Crystal  Symmetry  Theory  Long-wave birefringence by independent particles on HSE06's bands  Long-wave refractive index by independent particles on HSE06's bands
rhombohedral lanthanum ferrite  -  HSE06 with independent particles, at long wavelengths  0.062  2.18
LiBiS2  No. 141  HSE06 with independent particles, at long wavelengths  0.991  3.69